NbFeGe (space group P4/nmm) | r²SCAN | real part ε1 of the complex permittivity for 633 nm light 2.4 | imaginary part of the dielectric constant at a wavelength of 633 nm 23
Ca4Pd2Au3 (space group No. 164) | r²SCAN | real part ε1 of the complex permittivity for 633 nm light -10 | imaginary part of the dielectric constant at a wavelength of 633 nm 11
W2As3 (space group No. 11) | r²SCAN | real part ε1 of the complex permittivity for 633 nm light 10 | imaginary part of the dielectric constant at a wavelength of 633 nm 17
TmRh3C (space group No. 221) | r²SCAN | real part ε1 of the complex permittivity for 633 nm light 16 | imaginary part of the dielectric constant at a wavelength of 633 nm 21